{"compound": "TaMoS2Se2", "space_group": "Pmc21, orthorhombic", "system": "free-standing 2D crystal, 1 ML", "method": "HSE06+D3(BJ)", "remark": "doubtful", "work function [eV]": 5.9}
{"compound": "YFe4As2(100) surface", "space_group": "P42/mnm, tetragonal", "system": "7.1 Å slab", "method": "HISS", "remark": "doubtful", "work function [eV]": 4.6}
{"compound": "MgNi4P2(10-11) surface", "space_group": "R-3m, rhombohedral", "system": "9.7 Å slab", "method": "HSE12", "work function [eV]": 4.7}
{"compound": "Sr2Ga3(001) surface", "space_group": "Cmcm, orthorhombic", "system": "10.8 Å slab", "method": "SOGGA", "work function [eV]": 3.2}
{"compound": "MgZrRh", "space_group": "Pnma", "system": "(100) surface, 11.1 Å film", "method": "OFR2", "work function [eV]": 3.7}
{"compound": "Ir2Rh(001) surface", "space_group": "I41/amd, tetragonal", "system": "22.9 Å slab", "method": "DFT-r2SCAN", "work function [eV]": 5.3}
{"compound": "Pt2Ga2Al(10-10) surface", "space_group": "P-3m1, trigonal", "system": "11.0 Å slab", "method": "r2SCAN+SOC", "work function [eV]": 4.9}
{"compound": "HfTiSSe3", "space_group": "C2/m, monoclinic", "system": "free-standing 2D crystal, 2-layer stack", "method": "rVV10", "work function [eV]": 5.5}
{"compound": "Ti2MoAl3(100) surface", "space_group": "Cmmm, orthorhombic", "system": "4.1 Å slab", "method": "DFT-HSE06", "work function [eV]": 4.4}
{"compound": "FePd3Cu(100) surface", "space_group": "Cmcm, orthorhombic", "system": "5.8 Å slab", "method": "DFT-PBEsol", "work function [eV]": 4.9}
{"compound": "CaMnIrGe2", "space_group": "I-4m2", "system": "(100) surface, 8.0 Å film", "method": "r2SCAN+rVV10", "work function [eV]": 3.8}
{"compound": "HfZrMoZn(110) surface", "space_group": "P4mm, tetragonal", "system": "4.8 Å slab", "method": "r2SCAN+SOC", "work function [eV]": 4.2}
{"compound": "Ta3Al2(100) surface", "space_group": "P4/mbm, tetragonal", "system": "6.9 Å slab", "method": "HISS+SOC", "work function [eV]": 4.3}
{"compound": "CrMoAs2", "space_group": "Pmc21", "system": "(010) surface, 12.5 Å film", "method": "DFT (LDA)", "work function [eV]": 3.8}
{"compound": "WPt2Ni", "system": "thin film exposing the (100) face, t_film ≈ 10 Å, surface ∥ parent {110}_tet, Pd replacing the outermost Ni", "method": "DFT-HSE06", "work function [eV]": 5.4}
{"compound": "BaPd2GaSb(100) surface", "space_group": "P4/nmm, tetragonal", "system": "9.3 Å slab", "method": "DFT-PBEsol", "work function [eV]": 3.6}
{"compound": "Ti5Nb(110) surface", "space_group": "Amm2, orthorhombic", "system": "7.8 Å slab", "method": "DFT-HSE06", "work function [eV]": 3.6}
{"compound": "Pt5Zn(101) surface", "space_group": "P4/mmm, tetragonal", "system": "10.7 Å slab", "method": "vdW-DF3-opt2", "work function [eV]": 5.4}
{"compound": "BaPdIn(10-10) surface", "space_group": "P-62m, hexagonal", "system": "20.1 Å slab", "method": "r2SCAN+D3(BJ)", "work function [eV]": 2.0}
{"compound": "Pd4Au3", "system": "thin film exposing the (001) face, film thickness ~10 Å, {110}-oriented with respect to the parent cubic axes", "method": "DFT (LDA)", "work function [eV]": 5.2}
{"compound": "Pd2Bi(110) surface", "space_group": "Cmc21, orthorhombic", "system": "10.1 Å slab", "method": "DFT-HSE06", "work function [eV]": 4.3}
{"compound": "SrHfPd2(110) surface", "space_group": "P4/mmm, tetragonal", "system": "9.6 Å slab", "method": "DFT-r2SCAN", "work function [eV]": 2.9}
{"compound": "Ta2W4Mo", "space_group": "Cm", "system": "(010) surface, 11.2 Å film", "method": "DFT-PBEsol", "work function [eV]": 4.8}
{"compound": "IrAl3(100) surface", "space_group": "P42/mnm, tetragonal", "system": "9.8 Å slab", "method": "r2SCAN+D3(BJ)", "work function [eV]": 4.5}